DFT results

LAK ΔSCF on r2SCAN geometries predicts that a Ta atom (bonded to 2 O at 1.97 to 2.10 Å and 4 N at 2.00 to 2.16 Å; bonded to the added N; 0.6 Å outside the electrode's outer plane) at interstitial N (1.6 Å into the amorphous HfO2 from the electrode's outer plane) in a stack of amorphous HfO2 capacitor with TaN(001) electrodes and 4.8 excess O atoms per nm² (remark: atoms' shifts narrowly missed their lab check; one small model of the interface; the stack has a lower, rebuilt form; includes a wider rearrangement of the stack) has a core-level Ta 4f binding-energy shift (relative to the same atom without the defect) of -0.42 eV.
r2SCAN ΔSCF predicts that the N-Ta pair (N_O–Ta_Zr) in monoclinic ZrO2 [P2_1/c] (charge 0, on the O site with 4 Zr at 2.15 to 2.27 Å, atom: Ta with 1 N at 1.98 Å and 6 O at 1.98 to 2.23 Å, part of the defect) (remark: such values missed their lab check, which had only other elements; the frozen core may make Ta's shifts 10 to 20% too large) has a core-level Ta 4f binding-energy shift (relative to Ta on Zr's site at charge +1) of -0.82 eV, an initial-state part of the Ta 4f shift (relative to Ta on Zr's site at charge +1) of -0.69 eV and a final-state (screening) part of the Ta 4f shift (relative to Ta on Zr's site at charge +1) of -0.13 eV.
r2SCAN ΔSCF gives the Ta-H pair (Ta_Hf–H_i) in monoclinic HfO2 [P2_1/c] (charge 0, atom: Ta with 1 H at 1.73 Å and 7 O at 1.97 to 2.29 Å, part of the defect) (remark: such values missed their lab check, which had only other elements; the frozen core may make Ta's shifts 10 to 20% too large) a core-level Ta 4f binding-energy shift (relative to Ta on Hf's site at charge +1) of -1.14 eV, an initial-state part of the Ta 4f shift (relative to Ta on Hf's site at charge +1) of -1.05 eV and a final-state (screening) part of the Ta 4f shift (relative to Ta on Hf's site at charge +1) of -0.09 eV.